Calculated properties

1. layered hexagonal (held flat) Al0.75Sc0.25N with Ca on 8.33% of the cation sites and Hf on 8.33% of the cation sites, stress-free, one quasi-random Al28Sc12Hf4Ca4N48 cell: r²SCAN+rVV10 effective coordination number of Ca 4.9, mean bond length of Ca 2.269 Å, effective coordination number of N 4.3, mean bond length of N 2.034 Å
2. clean (110) surface of molybdenum, O atom (bonded to C, and to Mo of the surface) of intact adsorbed Cr(CO)6, adsorbate coverage of 0.89 per nm²: RPBE ΔSCF on r²SCAN+rVV10 geometries (remark: not checked against measurements) core-level O 1s binding-energy shift (relative to O bonded to C in gaseous Cr(CO)6, after adding the adsorbate-free surface's work function) -4.65 eV
3. Si-C bond cleavage of the Si(OH)<sub>3</sub>-CF<sub>3</sub> cluster by F⁻ in aqueous solution (pristine or plasma-exposed low-k film model), associative pathway, 3 additional explicit waters, etchant concentration 1 mol/L: PBE0-D3(BJ)/SMD//B3LYP-D4 (remark: this method missed its lab check; the change with temperature is unreliable) log10 of the Eyring rate per bond in s⁻¹ (80 °C, 1 mol/L of etchant) 2.4
4. GaP (110) surface, no adsorbates, etch step *GaBr + HBr(g) → *GaBr-Br + H (on 1 P), where Br is shared with Ga (HBr splitting its H-Br bond; once the site has reacted with 1 HBr), 1.25 nm² slab cell: ωB97M-V//r²SCAN+rVV10 (remark: not checked against measurements; a barrierless path may exist; a higher saddle may lie on the way; the product is barely a minimum; the saddle covers only a later part of the step; the saddle covers only part of the step) reverse barrier 0.01 eV
5. bond-switch-generated a-SiO<sub>2</sub> of normal density, one HCl molecule, at the limiting aperture of a single model cell, centered 2.49 Å from the closest atom of the undeformed glass, with a nearest contact of 2.55 Å from diffusant H to network O: PBE0-D3(BJ) on r²SCAN+rVV10 geometries (remark: not checked against measurements; the glass is a bond-switching model; the gas only turns or shifts at the saddle; the top is approximate, as no saddle converged) barrier to permeation (highest point of the easiest path through the glass, relative to the free gas) 0.44 eV, barrier to diffusion (highest point of the easiest path through the glass, relative to the lowest site) 0.87 eV
6. a-HfO<sub>2</sub> on a-InGa<sub>3</sub>Zn<sub>2</sub>O<sub>8</sub>, O atom (bonded to 1 O at 1.46 Å and 3 Hf at 2.11 to 2.28 Å; 3.6 Å from the defect's centre; 3.8 Å into the amorphous HfO2 from the interface) at an O vacancy with added 2 F (charge +2; 1.5 Å into the amorphous HfO2 from the interface) in a stack: HSE06 ΔSCF (remark: atoms' shifts narrowly missed their lab check; one small model of the interface; includes a wider rearrangement of the stack) core-level O 1s binding-energy shift (relative to the mean line inside the amorphous HfO2 without the defect) 3.45 eV
7. dissociation of adsorbed WCl into adsorbed W and Cl on the Si-terminated (112) surface of tetragonal WSi<sub>2</sub> precovered with 12.1 Si per nm², slab cell with a surface area of 1.24 nm²: harmonic transition-state theory on rev-vdW-DF2 (remark: this method missed its lab check on clean surfaces' barriers; the surface itself rearranges; the layer rearranges into a higher form than its reference, and a lower one may exist) log10 of the backward rate constant in s⁻¹ (300 °C, per site at unit coverages) 6.6
8. SiGe (F-43m) with V on 1.56% of the Ge sites (3.7×10²⁰ cm⁻³), ordered alloy, periodic array of neutral dopants, at the undoped r2SCAN lattice, no spin-orbit coupling: LAK on r²SCAN geometries (remark: not checked against measurements) Fermi level below the valence band edge (undoped host with as many holes in rigid bands) 0.187 eV, density of states at the Fermi level (undoped host with as many holes in rigid bands) 3.1e+21 per eV per cm³
9. Al3Hf [I4/mmm], interstitial Hf, D022 structure: PBEsol + transition-state theory with r²SCAN vibrations (remark: the same calculation in r2SCAN missed its lab check on diffusion in compounds; its lowest form is Hf on Al's site plus Al interstitial; a lower path may exist) log10 of the defect's own diffusion coefficient in cm²/s at 300 °C (in the basal plane) -16.6
10. Ag/Rh(111) (single adatom, 1.5% biaxial compression): transition-state theory on r²SCAN+rVV10 with PBEsol's prefactor (remark: not checked against measurements; the slab's magnetism may be an artefact; only a scale, as the barrier is under 3 kT) rate per path of hopping in the easiest direction (100 °C) 1.1e+11 s⁻¹, rate per path of hopping in the easiest direction (250 °C) 2.2e+11 s⁻¹, rate per path of hopping in the easiest direction (400 °C) 3.2e+11 s⁻¹
11. β-gallium oxide, lithium–chlorine defect pair (LiGa–ClO), charge +1, spin 1, on the Ga site with 4 O at a mean 1.84 Å and the O site with 3 Ga at a mean 1.91 Å, about Cs symmetry, nucleus: Cl with 1 Li at 2.24 Å and 2 Ga at 2.35 Å, part of the defect, 3.01 Å from the atom with the most spin: PBEsol on HSE06 geometries (remark: the isotropic part lacks core polarization; in a test radical the isotropic part was over 25% off the all-electron value) isotropic ³⁵Cl hyperfine coupling a 0.87 MHz, axial ³⁵Cl hyperfine coupling b (A∥ = a + 2b) 2.55 MHz
12. gaseous HfOBr2, name: dibromooxohafnium: G0W0@ωB97X-D3(BJ)//ωB97X-D3(BJ) (remark: not checked against measurements) binding energy of occupied level 1 (counted from the highest, with levels of like energy grouped) 11.0 eV, binding energy of occupied level 2 (counted from the highest, with levels of like energy grouped) 11.4 eV, binding energy of occupied level 3 (counted from the highest, with levels of like energy grouped) 11.7 eV, binding energy of occupied level 4 (counted from the highest, with levels of like energy grouped) 12.1 eV, binding energy of occupied level 5 (counted from the highest, with levels of like energy grouped) 12.6 eV, binding energy of occupied level 6 (counted from the highest, with levels of like energy grouped) 13.0 eV
13. sublimation Au2(C10H17N2)2(s) → Au2(C10H17N2)2(g) (C10H17N2 has SMILES CC1(C)CC2CC(C)(C)[N-]C2=N1), 4-formula-unit primitive cell of the Pbca molecular solid: PBE0-D4//rev-vdW-DF2 (remark: the same calculation in rev-vdW-DF2 missed its lab check on differences between like compounds) sublimation enthalpy at 298 K 143.8 kJ/mol
14. α-alumina, chromium on the aluminum site (CrAl), charge +2, spin 1/2, about C1 symmetry, nucleus: Al with 6 O at 1.82 to 2.05 Å, 2.84 Å from the atom with the most spin: DD-PBE0 on HSE06 geometries (remark: the sign means little, as η is near 1) quadrupole coupling eQVzz/h of ²⁷Al 2.81 MHz
15. tetragonal iridium oxide [P4<sub>2</sub>/mnm], vacancy-mediated silicon diffusion, substitutional on the Ir site, paired with V_Ir: optB86b-vdW on r²SCAN geometries (remark: not checked against measurements) solute-vacancy binding energy (positive if they attract) 0.01 eV
16. bare θ-TaN(0001), ending in Ta, ordered monolayer of the amine C4H11N (R-NH2 → RNH2*, R = butyl), 5.38 molecules per nm², 2 per cell: BEEF-vdW on rev-vdW-DF2 geometries (remark: this kind of calculation missed its lab check; such changes were mostly too negative) change in work function on coating -3.10 eV
17. the reaction Al(N(CH3)2)3Cl* → Al(N(CH3)2)3* + Cl* on Al/Cu-terminated θ-CuAl2(101): harmonic transition-state theory on r²SCAN+rVV10//rev-vdW-DF2 (remark: the same calculation in rev-vdW-DF2 missed its lab check on barriers) log10 of the backward rate constant in s⁻¹ (300 °C, per site at unit coverages) 3.6
18. non-crystalline In–Ga–Zn oxide with [In]:[Ga]:[Zn] = 5:1:6, O atom (bonded to 1 In and 3 Zn; 3.08 Å from the defect) at an O vacancy with one H 3.7 Å away (charge -1; as H on metal; the missing O was bonded to 2 In and 2 Zn; the metals nearest to the vacant site are Zn at 1.8 Å, In at 2.0 Å, Zn at 2.3 Å, In at 2.7 Å and In at 3.4 Å): LAK on r²SCAN geometries (remark: such values missed their lab check; a learned potential made the glass; it may ionize in a larger cell; metals trap two of the electrons, and in HSE06 such forms are almost never as stable as charge +1) quadrupole coupling C_Q of ¹⁷O -1.39 MHz
19. MgZnO<sub>2</sub> (Pmc21) with 6.25% of the Mg sites occupied by Zr (1.3×10²¹ cm⁻³), atomically ordered alloy, neutral dopants on a regular lattice, r2SCAN cell of the dopant-free crystal, SOC off: TASK on r²SCAN geometries (remark: the same calculation in HSE06 missed its lab check) rise of the absorption edge (undoped host with as many electrons in rigid bands) 1.508 eV, optical effective mass (undoped host with as many electrons in rigid bands) 0.599 m_e, unscreened plasma energy (undoped host with as many electrons in rigid bands) 2.47 eV
20. bilayer of BiTeI (Te-Bi-I from the bottom) in AbC BaC stacking, atomic planes listed from the bottom, A/B/C for anions and a/b/c for cations: optB86b-vdW (remark: not checked against measurements; sensitive to the choice of valence shells) energy relative to AbC AcB stacking -3.31 meV per unit cell, interlayer spacing between the facing atomic planes 3.189 Å
21. cubic aluminum phosphide, zinc interstitial (Zn<sub>i</sub>), q = +2, defect density 1×10²⁰ cm⁻³, without phonon-carrier scattering: PBEsol (partly with r²SCAN force constants) + T-matrix and Boltzmann transport (remark: the same calculation in r2SCAN missed its lab check on dopants that give free carriers; the defect's scattering is probably a little low) lattice thermal conductivity at 300 K (free paths limited by boundaries to 20 nm) 8.45 W/(m K), lattice thermal conductivity at 300 K (free paths limited by boundaries to 100 nm) 15.2 W/(m K), lattice thermal conductivity at 300 K (free paths limited by boundaries to 1000 nm) 24.8 W/(m K)
22. protonolysis reaction Ti(NH<sub>2</sub>)<sub>2</sub>Cl<sub>2</sub>(g) + NH<sub>3</sub>(g) → Ti(NH<sub>2</sub>)<sub>3</sub>Cl(g) + HCl(g): PW6B95-D3(BJ)//ωB97X-D3(BJ) (remark: the same calculation in ωB97M-V missed its lab check on activation energies; the saddle lies below the separated products) activation enthalpy at 298 K (from separated reactants, singlet path) 57.3 kJ/mol
23. rutile-type TiO<sub>2</sub> with 1 Er on the Ti sublattice and 1 F on the O sublattice per 8-formula-unit cell, T = 0 K, single domain, strain fixed at the zero-stress geometry, most favorable configuration found, SG Cm, ideal rutile cell axes, a ≤ b: GGA-PBEsol (remark: the same calculation in r2SCAN+rVV10 missed its lab check; functionals disagree on how polar it is; undoped rutile TiO2 comes out much too soft) permittivity between fields of ±1 MV/cm (along b) 67.5, polarization induced by 1 MV/cm (along b, in the softer sense) 5.89 μC/cm², energy density stored at 1 MV/cm (along b, in the softer sense) 2.90 J/cm³
24. amorphous Ru<sub>37</sub>Ta<sub>37</sub>N<sub>26</sub> with one Ta atom replaced by Be, sample mean, one value per site: PBEsol on r²SCAN geometries (remark: not checked against measurements; a learned potential made the glass; some hops differ from the host atom's; only 1 site gave a value; sites were chosen for an easy hop of the host's atom) activation energy of the vacancy hop relative to Ta's own (barrier difference less binding) -2.19 eV
25. As-substituted zinc blende Al<sub>0.75</sub>Sc<sub>0.25</sub>N (4.17% of anion sites), zero external stress, random alloy modelled by one Al<sub>36</sub>Sc<sub>12</sub>N<sub>46</sub>As<sub>2</sub> SQS: DFT-LDA (remark: not checked against measurements) energy relative to the wurtzite phase 104.9 meV per formula unit
26. near-interface V_O, SiO<sub>2</sub> on the polar faces of Al<sub>0.25</sub>Ga<sub>0.75</sub>N, 1.4 Å into the amorphous SiO2 from interface 1, the metal face, (0001), of Al0.25Ga0.75N against SiO2, total charge +1, reaction: H in the O vacancy → the vacancy + H on a nearby anion: r²SCAN + harmonic transition-state theory (remark: one path at one site in one model; only H's modes are counted; no tunnelling; not checked against measurements) kinetic isotope effect on the forward rate, hydrogen over deuterium (at 125 °C) 2.3, kinetic isotope effect on the forward rate, hydrogen over deuterium (at 400 °C) 1.7
27. reaction Si(CH3)(N(C(CH3)(NCH3))(CH3))* → Me-amd* + SiCH3* on Co(0001), Me-amd: N,N'-dimethylacetamidinate: harmonic transition-state theory on rev-vdW-DF2 (remark: this method missed its lab check on barriers) log10 of the forward rate constant in s⁻¹ (200 °C) 11.1, log10 of the forward rate constant in s⁻¹ (300 °C) 11.5, log10 of the forward rate constant in s⁻¹ (400 °C) 11.7, log10 of the backward rate constant in s⁻¹ (300 °C, per site at unit coverages) 9.0
28. aqueous oxidation of the Si-Si bond of SiH2(NH2)-SiH3 (a cluster model of silicon-rich nitride) by H2O2, stepwise oxidation mechanism, 3 additional explicit waters, etchant concentration 1 mol/L: DLPNO-CCSD(T)/CBS//B3LYP-D4 plus ωB97M-V/SMD solvation (remark: this method missed its lab check) Gibbs energy of the reactant complex relative to the separated reactants (25 °C) 23.0 kJ/mol, Gibbs energy of the first intermediate relative to the separated reactants (with the bond whole, 25 °C) 57.5 kJ/mol, Gibbs energy of the second transition state relative to the separated reactants (Si-O forms and Si-O breaks, 25 °C) 69.7 kJ/mol, Gibbs energy of the second intermediate relative to the separated reactants (adduct, 25 °C) -11.4 kJ/mol, Gibbs energy of the third transition state relative to the separated reactants (2 Si-O bonds form, Si-Si breaks and O-O breaks, 25 °C) 38.4 kJ/mol, Gibbs energy of the product complex relative to the separated reactants (25 °C) -550.9 kJ/mol
29. HfO2 [Pca21], Ta on Hf's site next to Y on Hf's site, charge +1, spin 1/2, about C1 symmetry, nucleus: O with 3 Hf at 2.09 to 2.17 Å and 1 Y at 3.04 Å, 2.7 Å from the atom with the most spin: DD-PBE0 on HSE06 geometries (remark: the electron may be partly the host's own) isotropic ¹⁷O hyperfine coupling a -7.32 MHz, axial ¹⁷O hyperfine coupling b (A∥ = a + 2b) -8.59 MHz, quadrupole coupling eQVzz/h of ¹⁷O 0.91 MHz, net spin on the atom (in its Voronoi cell) 0.049 electrons
30. bare Al(111), O atom (in CO; bonded to C; O-C 1.14 Å) of the adsorbed product of the step Co(C5H5)(CO)* → Co(C5H5)* + CO* (earlier: CoCp(CO)2 dissociates at its bond to CO), coverage 0.91 per nm²: RPBE ΔSCF on r²SCAN+rVV10 geometries (remark: not checked against measurements; the product may have lower forms) core-level O 1s binding-energy shift (relative to O bonded to C in gaseous CoCp(CO)2, after adding the adsorbate-free surface's work function) -2.31 eV
31. cubic titanium carbide [Fm-3m], fluorine trapped by the carbon vacancy, nearest neighbors of F: 6 Ti: r²SCAN shortest F-Ti distance 2.30 Å, distance of F from the nearest ideal C site (a vacated one) 0.00 Å
32. LaCl3(10-10), reaction La(OH)* + 2 Cl* → La vacancy + LaCl2(OH)(g) at a top La atom (originally bonded to 8 Cl), 1.96 nm² cell: ωB97M-V//r²SCAN+rVV10 (remark: not checked against measurements) desorption energy of the etch product 5.55 eV